Simulation summary

Compound	Space group	System	Functional	Result
Al11O15N	P1	-	HSE06 hybrid DFT	calculated energy band gap 6.0 eV
TiPdGe	P-62m	-	r2SCAN meta-GGA	shear modulus of elasticity 66 GPa; Young's modulus (Y) 174 GPa
InSiTe3	P-31m	-	rev-vdW-DF2	magnetic moment 0.0 Bohr magnetons per atom
MgMnN2	R-3m	-	r2SCAN meta-GGA	bulk modulus B0 218 GPa
CuGePSe	Pca2_1	-	r2SCAN meta-GGA	mean atomic volume 20 Å³/atom
Na2LiCu(CO3)(PO4)	P2_1/m	-	r2SCAN+U	E_form -2.1 eV/atom
Zr3Fe	Cmcm	-	DFT (PBEsol)	mass per unit volume 7.14 g/cm³; energy relative to competing phases -17 meV atom⁻¹; Fermi-level density of states 1.08 per eV per atom
A15 Mo3Ge (210) surface	-	-	r2SCAN meta-GGA	surface energy σ 2.7 J/m²
CoV2F9	P-3m1	-	r2SCAN meta-GGA	maximum magnetic moment on an individual atom 2.69 Bohr magnetons; saturation magnetization 0.00 T; abs((N_↑ − N_↓)/(N_↑ + N_↓)) at EF 100 %; lowest energy among non-FM spin configurations, referenced to FM -16 meV per magnetic atom
Rh7In	Fm-3m	-	r2SCAN meta-GGA	shear modulus of elasticity 126 GPa; Young's modulus (Y) 324 GPa
tetragonal rutile SnO2	-	-	r2SCAN meta-GGA	energy cost of O2 loss 5.61 eV per molecule; weight fraction released as O2 in the first step 21.2 %
3R-CuCrO2	-	-	r2SCAN+U+rVV10	mass per unit volume 5.66 g/cm³; energy relative to competing phases -59 meV atom⁻¹
Hf6Al7	R-3m	-	r2SCAN meta-GGA	mass per unit volume 8.89 g/cm³; energy relative to competing phases -12 meV atom⁻¹; cohesive energy per atom 5.40 eV/atom; Fermi-level density of states 0.39 per eV per atom
AgIn3As2S2	P-4m2	-	r2SCAN+rVV10	E_form -0.4 eV/atom
Cu5MgO8	I-4m2	-	r2SCAN+U	mean atomic volume 10 Å³/atom
Ca2MgHgS4	I-42m	-	r2SCAN meta-GGA	mean atomic volume 27 Å³/atom
FeCo3B4	Pm	-	r2SCAN+DMFT at 600 K with a fixed double counting	minimum of the magnetic-ion character at the VBM and at the CBM (DMFT, 0 if gapless or if the gap is set by a wide band) 0.00 %
Ti5Si2C3	R-3m	-	PBEsol+DMFT at 600 K with a fixed double counting, paramagnetic	DMFT gap in the paramagnetic phase 0.0 eV; correlation-induced mass enhancement calculated with DMFT 1.11; DMFT-calculated electronic heat capacity coefficient per f.u. 6.7 mJ/(mol K²); maximum DMFT instantaneous local moment √⟨m_z²⟩ 1.56 Bohr magnetons; maximum single-axis long-lived local moment of the paramagnetic phase from DMFT 0.08 Bohr magnetons
Ta2MnAl3	Cmcm	-	r2SCAN meta-GGA	E_form -0.4 eV/atom
Fe4O5 (012) surface	Cmcm	-	r2SCAN meta-GGA	workfunction 4.6 eV
Ti2In2N	P-3m1	-	r2SCAN meta-GGA	mean atomic volume 16 Å³/atom
Ag3SbS4	I-42m	-	r2SCAN meta-GGA	mass per unit volume 4.91 g/cm³; energy relative to competing phases 14 meV atom⁻¹; cohesive energy per atom 3.05 eV/atom
BaCoTeO6	P312	-	r2SCAN+U	magnetic moment 0.0 Bohr magnetons per atom
MnAl3 (111) surface	I4/mmm	-	r2SCAN meta-GGA	workfunction 4.2 eV
CuRuO4	Pnc2	(001) surface	r2SCAN meta-GGA	surface energy σ 0.9 J/m²
CaIn2P2	P6_3/mmc	-	G0W0 from HSE06	lowest direct QP gap from one-shot GW starting from HSE06 1.52 eV; excess of the smallest direct quasiparticle bandgap over the fundamental one in one-shot GW from HSE06 0.12 eV
CaMgF4	C2/c	-	the RPA on formation and cohesion (on r2SCAN's orbitals)	cohesive energy E_coh from ACFDT-RPA 4.94 eV/atom; random-phase-approximation (RPA) formation energy -3.97 eV/atom
Mo3NiB3	Cmcm	-	r2SCAN meta-GGA	shear modulus of elasticity 202 GPa; Young's modulus (Y) 500 GPa
MgCoO2	P4/mmm	double counting: following, bands: pbesol, kelvin: 600	PBEsol+DMFT at 600 K, paramagnetic	paramagnetic bandgap Eg calculated with DMFT 3.9 eV; maximum single-axis long-lived local moment of the paramagnetic phase from DMFT 2.86 Bohr magnetons; maximum DMFT instantaneous local moment √⟨m_z²⟩ 2.88 Bohr magnetons
RuOs	P-6m2	-	r2SCAN meta-GGA	shear modulus of elasticity 242.5 GPa; Young's modulus (Y) 602 GPa
Cu2MoO4	Fddd	-	r2SCAN+U	mass per unit volume 4.19 g/cm³; energy relative to competing phases 76 meV atom⁻¹
YPt2Si2	P4/nmm	-	r2SCAN meta-GGA	E_form -1.2 eV/atom